Simulation summary

According to PBEsol+D3(BJ), Zn2Cl3Br in P-6m2 has a formation energy from the elements of -0.88 eV per atom.
At the PBE level, PdNi2 in Immm (spins ferromagnetic) shows a density of states within about 0.4 eV of the Fermi energy of 1.510 states/eV per atom, a degree of spin polarisation around EF of -66.63 % and a largest single-site spin moment (m_max) of 0.749 μB.
According to LAK, Na2CdSiO4 in C2221 (remark: doubtful) has a hole effective mass mh* harmonically averaged over directions of 3.216 m0.
According to PBEsol, Pb2HfTiO6 (lead hafnium titanium oxide) in I4/m (-2.25% equibiaxial strain in (001)) has a calculated energy band gap of 2.06 eV.
At the PBE+D3(BJ) level, wurtzite BN (-1% uniaxial deformation along [11-20]) shows a one-third of the trace of the high-frequency dielectric tensor of 4.597. Experimentally, unstrained BN (phase not stated) has an electronic permittivity of 4.5.
At the MACE-MPA-0 (machine-learned potential) level, rock-salt TiB in Fm-3m shows a bulk modulus B of 190 GPa.
At the PBE+D3(BJ) level, Mn5SbO12 in C2/m (+1.2% equibiaxial strain in (001)) shows a net magnetization of 0.78 μ_B/atom.
According to MACE-MPA-0 (machine-learned potential), Ni3Ag3Sn2 in P4mm (remark: without LO-TO splitting) has a highest-frequency Γ mode without LO–TO splitting of 193 cm-1.